Compound  Space group  Theory  Remark  ΔE vs. Pmma order [meV per atom]
ordered Al0.5In0.5  Pmmn  WC  doubtful: it includes the strain energy of another functional's geometry  -23.73
zirconium nickel silicide Zr2NiSi  Amm2  RPA@r²SCAN  -  -70.75
intermetallic ZrTaV4  I-4m2  HSE06  doubtful: it includes the strain energy of another functional's geometry  20.59
intermetallic Sc2CoNiZn2  Pmna  WC  doubtful: it includes the strain energy of another functional's geometry  -0.622